Simulation summary

zinc-blende Si0.5Ge0.5, (110) surface plane, 3.9 Å slab, dangling bonds saturated with H
functional: WC
ionization energy: 4.91 eV

K2NaGaAs2 in No. 15, Pb-on-Ga substitution (Pb_Ga), 1 out of 4
functional: r²SCAN
length of lattice vector a: 9.507 Å
unit cell dimension b: 15.00 Å
c-axis length: 6.730 Å
average distance from the impurity site to the 4 nearest atoms: 2.826 Å
change in average atomic volume: 3.966 %

Cs3Y3N2 in No. 189, C-on-N substitution (C_N), 1 out of 6
functional: PBE
electronic density of states near the Fermi level (within about 0.4 eV): 0.929 states/eV per atom

VSnS4 in No. 12
functional: rVV10
length of lattice vector a: 12.80 Å
unit cell dimension b: 3.532 Å
c-axis length: 6.388 Å
mass density: 3.942 g/cc
average distance from each atom to its closest neighbor: 2.442 Å
cell angle beta (conventional cell): 119.7 °

ordered CdS0.5Se0.5 in No. 156, (11-20) surface plane, film thickness 4.3 Å
functional: PBE+D3(BJ)
surface energy per unit area: 0.44 J m-2

PdSn4 in No. 68, (001) surface plane, film thickness 12.8 Å
functional: PBEsol
workfunction: 4.30 eV

Mg3Ni19PtB6 in Imm2
functional: PBEsol
remark: doubtful
electronic density of states near the Fermi level (within about 0.4 eV): 0.726 states/eV per atom

WC-type NbN in No. 187, (11-20) surface plane, film thickness 8.9 Å
functional: PBE
average distance from each atom to its closest neighbor: 2.155 Å
slab thickness between the outermost nuclei: 7.202 Å
minimum distance between any two atoms: 2.055 Å

TaNb2N3 in P-6m2, neutral Ta vacancy, 24-atom cell, from the pure elements
functional: PBE
remark: doubtful: it includes the strain energy of another functional's geometry
E_f: 3.37 eV

LiAlS2 in P3m1, (11-20) surface, 7.5 Å film
functional: PBEsol
average distance from each atom to its closest neighbor: 2.233 Å
slab thickness between the outermost nuclei: 6.578 Å
minimum distance between any two atoms: 2.109 Å

SrCaTi2O6 in No. 121, Bi-on-Ca substitution (Bi_Ca), 1 out of 4
functional: PBEsol
substitution energy E_sub: 5.27 eV

CaMg14Mn in Amm2, neutral C interstitial, 32-atom cell
functional: r²SCAN
remark: doubtful
total spin moment per cell: 7.644 μ_B

TaSn2S5Se, neutral vacant Se site (Va_Se) in a sheet, simulation box of 36 atoms
functional: PBE
remark: doubtful
workfunction: 5.64 eV

Ba2PtH6 in No. 64
functional: HSE06
calculated lowest direct bandgap: 2.609 eV

Bi3SbTe6 in Cm, sheet, 1 layer
functional: HSE06@PBE
remark: doubtful: the k-points may have missed a band edge, or a crossing of bands
calculated lowest direct bandgap: 1.629 eV

B32 LiAl, (110) surface plane, film thickness 11.2 Å
functional: PBE
surface energy per unit area: 0.74 J m-2

Ta2Se8I in I422
functional: PBEsol
length of lattice vector a: 9.418 Å
c-axis length: 12.75 Å
expt.: a = 9.531, c = 12.824 Å (tetragonal, X-ray diffraction)

2H-Ag
functional: RPBE
electronic density of states near the Fermi level (within about 0.2 eV): 0.272 states/eV per atom
mean Fermi speed: 13.72 10⁵ m/s

MnFe3 in No. 187, (11-20) surface plane, film thickness 3.7 Å
functional: LDA
remark: doubtful
electronic density of states near the Fermi level (within about 0.2 eV): 1.644 states/eV per atom

Cs2O in R-3m, (11-20) surface, 6.4 Å film
functional: PBE
electron affinity (EA): 1.62 eV
expt.: Cs2O (R-3m): electron affinity 0.6 eV (approximate)

WSnSe4 in Imma
functional: r²SCAN
E_f: -0.34 eV/atom

ScAuGe in No. 186, (11-20) surface plane, film thickness 8.6 Å
functional: rev-vdW-DF2
ionization energy: 4.36 eV

Al2InGa2P3As2 in No. 8, (010) surface plane, film thickness 6.0 Å
functional: PBE
ionization energy: 5.34 eV

CaCdZn2Br8 in No. 2
functional: PBE+D3(BJ)
E_f: -1.32 eV/atom

Ag2CuAl9 in No. 123
functional: revPBE
remark: doubtful
electronic density of states near the Fermi level (within about 0.4 eV): 0.379 states/eV per atom

ordered Si1.5Ge0.5C in No. 5
functional: SevenNet-0 (machine-learned potential)
V/N: 13.3 A^3/atom

vulcanite CuTe in No. 59, 2D form, 2-layer slab
functional: r²SCAN+D3(BJ)
average distance from each atom to its closest neighbor: 2.584 Å
vertical height h between the lowest and highest atoms: 10.86 Å
mean layer spacing: 7.043 Å

GaP
functional: HSE06@PBE
calculated lowest direct bandgap: 2.784 eV
expt.: smallest direct gap 2.78 eV (298 K, at zone centre)

Si7C5Ge2 in No. 1, neutral vacant Ge site (Va_Ge) (site 1 of 2), 28-atom supercell, referenced to the pure elements
functional: PBE
E_f: 0.57 eV

ordered Ca0.75Sr0.25 in No. 221, (111) surface plane, film thickness 9.7 Å
functional: LDA
remark: doubtful
electronic density of states near the Fermi level (within about 0.2 eV): 1.231 states/eV per atom

VNbO4 in P21/c, (010) surface, 9.4 Å film
functional: PBEsol
calculated E_gap: 0.00 eV

Sn2GeSeTe2 in P3m1, (11-20) surface, 8.7 Å film
functional: PBEsol
electron affinity (EA): 4.09 eV